Simulation summary

1. cubic yttrium sesquioxide, oxygen vacancy (V_O), charge -1, spin 1/2, about C1 symmetry, nucleus: Y with 5 O at 2.25 to 2.37 Å, with the most spin: PBEsol on HSE06 geometries (remark: hardly checked against measurements for such a metal; the orbital term is left out, and may be large; the isotropic part lacks core polarization) isotropic HFCC of ⁸⁹Y -15.5 MHz, ⁸⁹Y dipolar hyperfine coupling constant T (A∥ = A_iso + 2T) -3.66 MHz